DFT (PBEsol) run on Cu, (111) surface, film thickness 10.3 Å finished: workfunction = 4.93 eV [experiment: work function 4.94 eV (single crystal, (111) face, clean surface)]
DFT (PBE) run on PdPt2Ni in Pmmm, No. 47, (110) surface, film thickness 6.7 Å finished: workfunction = 5.37 eV
hybrid DFT (HSE06) run on Ti2O, (10-11)-oriented slab, approximately 11 Å thick, with Ag on the outermost Ti sites finished: workfunction = 4.35 eV
DFT (PBE) run on FeCoNi2 in Pmm2, (110) surface, 4.1 Å film finished: workfunction = 4.91 eV
DFT (PBEsol) run on Ti4AgCu in P4/mmm, No. 123, (110) surface, film thickness 8.2 Å finished: workfunction = 3.97 eV
DFT-LDA run on Co2Cu2Al in Imm2, No. 44, (110) surface, film thickness 8.3 Å finished: workfunction = 4.93 eV
DFT (PBEsol) run on MoGeSi in I4mm, No. 107, (100) surface, film thickness 4.9 Å finished: workfunction = 4.84 eV
DFT (PBEsol) run on Hg in P6_3/mmc, No. 194, (11-20) surface, film thickness 6.5 Å finished: workfunction = 4.54 eV [experiment: Hg (solid, R-3m): work function 4.49 eV]